{"compound": "AlB3N3As", "space_group": "Cm, no. 8", "system": "using the AlB3N3P cell parameters", "method": "DFT (r2SCAN)", "D(E) averaged from about 0.2 eV below to about 0.2 eV above EF [states/eV per atom]": 0.096}
{"compound": "RhIrAl2", "space_group": "Fm-3m", "method": "hybrid DFT (HSE06)", "D(E) averaged from about 0.2 eV below to about 0.2 eV above EF [states/eV per atom]": 0.201, "Fermi velocity averaged over the Fermi surface [10⁵ m/s]": 6.288}
{"compound": "VNbC", "space_group": "P4/nmm, no. 129", "method": "HISS", "D(E) averaged from about 0.2 eV below to about 0.2 eV above EF [states/eV per atom]": 0.295}
{"compound": "TaSnS3Se", "space_group": "P3m1, no. 156", "method": "r²SCAN-L", "D(E) averaged from about 0.2 eV below to about 0.2 eV above EF [states/eV per atom]": 0.361}
{"compound": "CuV2Si", "space_group": "P4/mmm, no. 123", "method": "revTPSS", "D(E) averaged from about 0.2 eV below to about 0.2 eV above EF [states/eV per atom]": 0.555}
{"compound": "Ti3Mg2", "space_group": "R-3m", "method": "r²SCAN+D3(BJ)", "D(E) averaged from about 0.2 eV below to about 0.2 eV above EF [states/eV per atom]": 1.010, "spin polarization P close to the Fermi level [%]": -4.22, "largest single-site spin moment (m_max) [Bohr magnetons]": 1.033}
{"compound": "Pd3Ru3Ge2Si", "space_group": "P-6, no. 174", "method": "MS-PBEl", "D(E) averaged from about 0.2 eV below to about 0.2 eV above EF [states/eV per atom]": 0.975}
{"compound": "Pt3Mg2As", "space_group": "R-3m, no. 166", "system": "using the Mg2Ni3As cell parameters", "method": "hybrid DFT (HSE06)", "D(E) averaged from about 0.2 eV below to about 0.2 eV above EF [states/eV per atom]": 0.268}